compound	space group	functional	avg. Bader vol. (Sm) [Å3]	avg. Bader vol. (I) [Å3]	avg. Bader vol. (O) [Å3]
Sm(IO3)3	P21/c	r2SCAN	14.9	17.7	15.3